{"compound": "Si-terminated (112) slab of tetragonal MoSi2 with Zn substituted at one Si site 2.5 Å below the surface", "method": "rev-vdW-DF2", "remark": "this method missed its lab check on pure metals", "formation energy of substitutional Zn on the Si site (referenced to the elemental solids) [eV]": 1.09, "seg. energy (ref. like site at depth 4.4 Å, negative favors this site) [eV]": -0.09}
{"compound": "Cu(100) with one Cu atom 1.8 Å below the surface replaced by S", "method": "r2SCAN+rVV10 on rescaled rev-vdW-DF2 geometries", "remark": "the same calculation in rev-vdW-DF2 missed its lab check on pure metals; metastable, as the impurity lies over 1 eV lower away from the site", "S-for-Cu substitutional energy with μ(S) = E(H2S, gas) − E(H2, gas) and μ(Cu) = E(solid Cu) per atom [eV]": 0.78, "seg. energy (ref. like site at depth 5.4 Å, negative favors this site) [eV]": 0.12}